DFT results

Within RPBE, Se replacing Cu at the Σ5 [001](210) symmetrical tilt boundary of fcc Cu (one Se per 0.14 nm² of grain boundary, 0 K tensile test along the boundary normal without Poisson contraction, 30-site bicrystal, smallest width 3.6 Å, boundary separation 12 Å, strain referenced to the pristine bicrystal length, tensile positive) (remark: a rearranged structure's, as it has already given way in part) is found to have a normal stress (at 15% strain) of 4.9 GPa, a normal stress (at 16.5% strain) of 5.9 GPa and a normal stress (at 17.25% strain) of 6.2 GPa.